Calculated properties

crystal; case; method; remark; result
bare GaAs(110); Si atom (bonded to H and 3 N) of intact adsorbed SiH(NMe2)3, coverage 0.74 per nm²; r²SCAN+rVV10; -; "Si-H bond distance 1.49 Å; length of the shortest silicon–nitrogen bond 1.70 Å; longest Si–N bond length 1.85 Å; z coordinate relative to the highest non-hydrogen atom of the slab without adsorbate 3.1 Å"
elementary step CH₂CH(CH₂)O* + O* → CH₂CH(CH)O* + OH* on Ir(100); -; harmonic transition-state theory on rev-vdW-DF2; this method missed its lab check on barriers; "log10 of the forward rate constant in s⁻¹ at 200 °C, per site at unit coverages 4.1; log10 of the forward rate constant in s⁻¹ at 300 °C, per site at unit coverages 5.6; log10 of the forward rate constant in s⁻¹ at 400 °C, per site at unit coverages 6.7; log10(k_rev/s⁻¹) at 300 °C, per site at unit coverages 4.9"